HgNa<sub>2</sub>O<sub>2</sub> (I4/mmm) | DFT-PBE | lowest zone-center optical phonon frequency (negative if imaginary): 106.1 cm^-1 | average electronic part of the relative permittivity: 3.612 | isotropically averaged refractive index n(λ → ∞): 1.901
ZnRhY<sub>2</sub> (P4/mmm), +3% biaxial strain in the (001) plane, other dimensions held | MACE-MPA-0 (machine-learned potential) | lowest zone-center optical phonon frequency (negative if imaginary): 62.26 cm^-1
Ge<sub>3</sub>Sn (C2/m) | DFT-r2SCAN | lowest zone-center optical phonon frequency (negative if imaginary): 65.13 cm^-1
fluorite-type nickel disilicide, -1.5% biaxial strain in the (001) plane | DFT (LDA) | lowest zone-center optical phonon frequency (negative if imaginary): 318.0 cm^-1
In4SbP3 (P-43m), +2.4% biaxial strain in the (001) plane, other dimensions held | PET-OMat-S (machine-learned potential) | lowest zone-center optical phonon frequency (negative if imaginary): 56.84 cm^-1
CaH<sub>2</sub>O<sub>2</sub>, two-dimensional crystal, +1.5% biaxial strain in its plane | PET-OMat-S (machine-learned potential) | lowest zone-center optical phonon frequency (negative if imaginary): 230.7 cm^-1
Al<sub>2</sub>GaB<sub>2</sub>As<sub>5</sub> (Imm2) | DFT-r2SCAN | lowest zone-center optical phonon frequency (negative if imaginary): 72.59 cm^-1
gamma titanium aluminide | DFT-PBEsol | lowest zone-center optical phonon frequency (negative if imaginary): 271.5 cm^-1
AlB5N3Sb3 (C2) | PET-OMat-S+D3(BJ) (machine-learned potential) | lowest zone-center optical phonon frequency (negative if imaginary): -134.2 cm^-1
Hg<sub>5</sub>S<sub>3</sub>Se<sub>2</sub> (R3m) | PET-MAD-S 1.6 (machine-learned potential) | lowest zone-center optical phonon frequency (negative if imaginary): 17.13 cm^-1
Ba3LaTaAl3O12 (Amm2) | MACE-MPA-0 (machine-learned potential) | lowest zone-center optical phonon frequency (negative if imaginary): 73.63 cm^-1
SnCdS<sub>2</sub> (R-3m) | PET-OMat-S (machine-learned potential) | lowest zone-center optical phonon frequency (negative if imaginary): 48.60 cm^-1
PbSnPAs (R3m) | revPBE+D3(BJ) | lowest zone-center optical phonon frequency (negative if imaginary): 30.95 cm^-1
SnCdAgIr (P2<sub>1</sub>) | PET-OMAD-S (machine-learned potential) | lowest zone-center optical phonon frequency (negative if imaginary): 29.53 cm^-1
wurtzite GaAs (P63mc), -1% biaxial strain in the (10-10) plane | MACE-MPA-0 (machine-learned potential) | lowest zone-center optical phonon frequency (negative if imaginary): 64.50 cm^-1
cubic CaTiO3 (Pm-3m) | DFT-PBE | lowest zone-center optical phonon frequency (negative if imaginary): -147.2 cm^-1 | average electronic part of the relative permittivity: 6.306; vs experiment: CaTiO3 (Pnma): electronic permittivity = 6 (square of refractive index)
BiHg<sub>2</sub>K<sub>2</sub>Sb (P-6m2) | DFT-PBEsol | lowest zone-center optical phonon frequency (negative if imaginary): -37.62 cm^-1
Cu2NF (P-4m2) | SevenNet-l3i5 (machine-learned potential) | lowest zone-center optical phonon frequency (negative if imaginary): -70.70 cm^-1
KLaNb2O6 (P4/mmm) | MACE-MPA-0 (machine-learned potential) | lowest zone-center optical phonon frequency (negative if imaginary): -51.53 cm^-1
Sn2PbSiO8 (I-4m2) | MACE-MPA-0 (machine-learned potential) | lowest zone-center optical phonon frequency (negative if imaginary): -100.6 cm^-1
Cu<sub>2</sub>Th (P6/mmm) | MACE-MPA-0 (machine-learned potential) | lowest zone-center optical phonon frequency (negative if imaginary): 110.0 cm^-1
Ru<sub>2</sub>PbSrO<sub>6</sub> (I-42m) | MACE-MPA-0 (machine-learned potential) | lowest zone-center optical phonon frequency (negative if imaginary): -86.51 cm^-1
Al<sub>4</sub>TeSe<sub>2</sub>S (P3m1) | PBE+D3(BJ) | lowest zone-center optical phonon frequency (negative if imaginary): 22.00 cm^-1
GaCu<sub>2</sub>AlO<sub>4</sub> (P-3m1) | MACE-MPA-0 (machine-learned potential) | lowest zone-center optical phonon frequency (negative if imaginary): 62.42 cm^-1